Formula & Symmetry & Functional & Remark & Formation energy referenced to the Cm phases of Ba₂SiSe₅ and Ba₂SiS₅ [meV atom⁻¹] \\
\hline
Ba2SiSeS4 & Cm & r2SCAN50 & doubtful: it includes the strain energy of another functional's geometry & 12.12 \\